Calculated properties

* LaAlSe2 [Cm], at 1.5 GPa: AM05 (remark: doubtful) calculated band gap 0.15 eV
* Ti3NbCu2 [P4/mmm], +2.4% biaxial strain in the (100) plane, other dimensions held: vdW-DF-C09 calculated band gap 0.00 eV
* TaMoRuCo4Rh [Amm2], +3% uniaxial strain along [100]: HSE06 hybrid DFT calculated band gap 0.00 eV
* BaAg2ZrTeS2Se [P1]: HSE06 hybrid DFT calculated band gap 2.11 eV
* YSc6InN8 [C2/m], +3% biaxial strain in the (001) plane: PBE0 calculated band gap 2.15 eV
* Gd2O3 [P6_3/mmc]: HSE06 hybrid DFT calculated band gap 4.29 eV; vs lab value: Gd2O3 (bixbyite, Ia-3): band gap = 5.3 eV
* Zr3C4 [Immm], on the lattice of Zr3B4: SOGGA11 calculated band gap 0.00 eV
* CaFeOTe [Cmcm]: GAM calculated band gap 0.69 eV